Simulation summary

Compound; Space group; Theory; Remark; Result
Sr3Mg2Zn7; R-3m; r2SCAN; -; ρλ figure of merit along the worst transport axis 20.4 ×10⁻¹⁶ Ω m²
Ba6Sb3As; P21/c; r²SCAN+rVV10; -; "band-gap shift per unit pressure -0.5 meV/GPa; calculated volume deformation potential of the band gap aV 0.01 eV; calculated direct-gap volume deformation potential aV 0.01 eV; hydrostatic bulk modulus 23.9 GPa"
TmAlSi; Cmcm; r2SCAN; 4f levels left out; calculated band gap 0.00 eV
LiCa2Mn2Si5O14(OH); P-1; r²SCAN+U; -; net magnetization 0.00 Bohr magnetons per atom